Computed values

compound; space group; theory; remark; density of states within about 0.4 eV of the Fermi level [states/eV per atom]
Co4Hf3Ir4Sc4Zr; No. 215; DFT-r2SCAN; doubtful: a missing or small moment may come from starting with too little spin, or none; 0.723
Au4CuSi3Sr2; No. 115; MS0; -; 0.344